DFT results

| Formula | Space group | Case | Method | Remark | Result |
|---|---|---|---|---|---|
| BaMn2Ge2 | I4/mmm | +2% biaxial strain in the (001) plane | SevenNet-l3i5 (machine-learned potential) | doubtful: it relaxed to a cell whose proportions differ from the given one's by over 8% | energy relative to the unstrained cell 3.603 meV/atom; mean in-plane stress, positive in tension 1.192 GPa |
| monoclinic CoPt3GeSi3 | Pm, No. 6 | (010) plane strained biaxially by -2.4%, remaining dimensions unchanged | MACE-MPA-0 (machine-learned potential) | - | energy relative to the unstrained cell 23.43 meV/atom; mean in-plane stress, positive in tension -11.33 GPa |
| trigonal ScBi3Sb2Te9 | P3m1, No. 156 | uniaxially strained by +1% along [11-20] | r²SCAN+D3(BJ) | - | energy relative to the unstrained cell 0.555 meV/atom; uniaxial stress, positive in tension 0.541 GPa |
| tetragonal RuCu3Al5 | I-4m2, No. 119 | uniaxially strained by -1.2% along [100] | PET-OMat-S (machine-learned potential) | - | energy relative to the unstrained cell 0.361 meV/atom; uniaxial stress, positive in tension -0.608 GPa |
| orthorhombic ordered Ti0.75Hf0.25C | Cmmm, No. 65 | (001) plane strained biaxially by -3%, remaining dimensions unchanged | DFT-r2SCAN | doubtful | energy relative to the unstrained cell 41.79 meV/atom |
| ZrO2 | Pca21 | +3% shear strain between [010] and [100] | rigid-ion Morse (force field) | - | energy relative to the unstrained cell 5.358 meV/atom; shear stress 4.998 GPa |
| Mg2Zn3S5 | Imm2 | +1% uniaxial strain along [010] | MACE-MPA-0 (machine-learned potential) | - | energy relative to the unstrained cell 0.450 meV/atom; uniaxial stress, positive in tension 0.669 GPa |
| PtPdV6Si4 | Pm | -1% uniaxial strain along [010] | PET-OMat-S (machine-learned potential) | - | energy relative to the unstrained cell 0.516 meV/atom; uniaxial stress, positive in tension -1.204 GPa |
| Ba2MgAgAl4 | C2/m | +1.6% uniaxial strain along [010] | DFT-r2SCAN | doubtful | energy relative to the unstrained cell 1.644 meV/atom |
| rhombohedral ordered Sr0.5Ca0.5O | R-3m, No. 166 | -1% equibiaxial strain in (0001) | PET-OMat-S+D3(BJ) (machine-learned potential) | - | energy relative to the unstrained cell 1.933 meV/atom; mean in-plane stress, positive in tension -2.033 GPa |
| cubic Laves phase NbCo2 | - | uniaxially strained by -1.5% along [001] | PET-OMat-S (machine-learned potential) | - | energy relative to the unstrained cell 2.251 meV/atom; uniaxial stress, positive in tension -3.772 GPa |
| monoclinic Rb2Si2Se5 | C2/c, No. 15 | -2.4% equibiaxial strain in (001) | PET-OMat-S (machine-learned potential) | - | energy relative to the unstrained cell 2.032 meV/atom; mean in-plane stress, positive in tension -0.386 GPa |